Calculations on ferroelectric t-PbZr$_{0.5}$Ti$_{0.5}$O$_3$(001) (P4mm) between (001)-oriented platinum plates with no voltage across them (16 cation planes thick, ending in (Zr,Ti)O2 below and PbO above, ordered alloy, fcc Pt strained to fit the film, abrupt single-domain model, polarized away from the top interface, at the interface that the polarization points toward) with r2SCAN+rVV10 (remark: not checked against measurements) yield a surface density of contacts between the film's O and the electrode's Pt of 3.1 per nm², a shortest contact distance between film O and electrode Pt atoms of 2.20 Å, an average O(film)–Pt(electrode) bond length of 2.20 Å, a surface density of contacts between the film's Ti and the electrode's Pt of 12.6 per nm², a shortest contact distance between film Ti and electrode Pt atoms of 2.86 Å and an average Ti(film)–Pt(electrode) bond length of 2.91 Å.